Q: What does r²SCAN+rVV10 on rescaled r²SCAN geometries give for B trapped at a vacancy of Ti in TiSi2 in Fddd (remark: not checked against measurements)?
A: The common logarithm of the vacancy content per matrix atom that puts half of the B in B–vacancy complexes at 100 °C is -5.2, the common logarithm of the vacancy content per matrix atom that puts half of the B in B–vacancy complexes at 400 °C is -3.2 and the common logarithm of the vacancy content per matrix atom that puts half of the B in B–vacancy complexes at 800 °C is -2.3.

Q: What does r²SCAN+rVV10 on rescaled r²SCAN geometries give for one B atom captured by the Al monovacancy in cubic OsAl in Pm-3m, No. 221 (remark: not checked against measurements; the lone vacancy reconstructs, with one Os atom moved from its own site to a site of Al)?
A: The common logarithm of the vacancy content per matrix atom that puts half of the B in B–vacancy complexes at 100 °C is -30.2, the common logarithm of the vacancy content per matrix atom that puts half of the B in B–vacancy complexes at 400 °C is -16.9 and the common logarithm of the vacancy content per matrix atom that puts half of the B in B–vacancy complexes at 800 °C is -10.7.

Q: What does r²SCAN give for one B atom captured by the Sc monovacancy in cubic scandium trialuminide (Al3Sc) in Pm-3m, No. 221 (remark: not checked against measurements; a site further from the vacancy may bind it more)?
A: The common logarithm of the vacancy content per matrix atom that puts half of the B in B–vacancy complexes at 100 °C is -1.5, the common logarithm of the vacancy content per matrix atom that puts half of the B in B–vacancy complexes at 400 °C is -1.4 and the common logarithm of the vacancy content per matrix atom that puts half of the B in B–vacancy complexes at 800 °C is -1.3.

Task: estimate the RPBE on rescaled r²SCAN geometries result for B at a vacancy trap site in cubic tungsten (W) in Im-3m, No. 229 (remark: not checked against measurements).
Answer: common logarithm of the vacancy content per matrix atom that puts half of the B in B–vacancy complexes at 100 °C -36.9, common logarithm of the vacancy content per matrix atom that puts half of the B in B–vacancy complexes at 400 °C -20.9 and common logarithm of the vacancy content per matrix atom that puts half of the B in B–vacancy complexes at 800 °C -13.6

Task: estimate the PBEsol on rescaled r²SCAN geometries result for one B atom captured by the Al monovacancy in hexagonal Ti2AlC in P63/mmc, No. 194 (remark: not checked against measurements).
Answer: common logarithm of the vacancy content per matrix atom that puts half of the B in B–vacancy complexes at 100 °C -13.8, common logarithm of the vacancy content per matrix atom that puts half of the B in B–vacancy complexes at 400 °C -8.3 and common logarithm of the vacancy content per matrix atom that puts half of the B in B–vacancy complexes at 800 °C -5.8

Q: What does r²SCAN+rVV10 on rescaled r²SCAN geometries give for one B atom captured by the Al monovacancy in tetragonal titanium trialuminide (TiAl3) in I4/mmm, No. 139 (energetically preferred site on the Al sublattice) (remark: not checked against measurements)?
A: The common logarithm of the vacancy content per matrix atom that puts half of the B in B–vacancy complexes at 100 °C is -26.4, the common logarithm of the vacancy content per matrix atom that puts half of the B in B–vacancy complexes at 400 °C is -15.2 and the common logarithm of the vacancy content per matrix atom that puts half of the B in B–vacancy complexes at 800 °C is -10.0.

Task: estimate the r²SCAN+rVV10 on rescaled r²SCAN geometries result for one B atom captured by the N monovacancy in cubic titanium mononitride (TiN) in Fm-3m, No. 225 (remark: not checked against measurements).
Answer: common logarithm of the vacancy content per matrix atom that puts half of the B in B–vacancy complexes at 100 °C -79.6, common logarithm of the vacancy content per matrix atom that puts half of the B in B–vacancy complexes at 400 °C -43.9 and common logarithm of the vacancy content per matrix atom that puts half of the B in B–vacancy complexes at 800 °C -27.3

Task: estimate the RPBE on rescaled r²SCAN geometries result for one B atom captured by the Al monovacancy in tetragonal copper dialuminide (CuAl2) in I4/mcm, No. 140 (remark: not checked against measurements).
Answer: common logarithm of the vacancy content per matrix atom that puts half of the B in B–vacancy complexes at 100 °C -4.9, common logarithm of the vacancy content per matrix atom that puts half of the B in B–vacancy complexes at 400 °C -2.8 and common logarithm of the vacancy content per matrix atom that puts half of the B in B–vacancy complexes at 800 °C -1.8

Q: What does r²SCAN give for B trapped at a vacancy of Al in RhAl in Pm-3m (remark: not checked against measurements)?
A: The common logarithm of the vacancy content per matrix atom that puts half of the B in B–vacancy complexes at 100 °C is -40.0, the common logarithm of the vacancy content per matrix atom that puts half of the B in B–vacancy complexes at 400 °C is -22.7 and the common logarithm of the vacancy content per matrix atom that puts half of the B in B–vacancy complexes at 800 °C is -14.7.

Task: estimate the PBEsol on rescaled r²SCAN geometries result for one B atom captured by the Si monovacancy in cubic trinickel silicide (Ni3Si) in Pm-3m, No. 221 (remark: not checked against measurements).
Answer: common logarithm of the vacancy content per matrix atom that puts half of the B in B–vacancy complexes at 100 °C -34.7, common logarithm of the vacancy content per matrix atom that puts half of the B in B–vacancy complexes at 400 °C -20.5 and common logarithm of the vacancy content per matrix atom that puts half of the B in B–vacancy complexes at 800 °C -13.9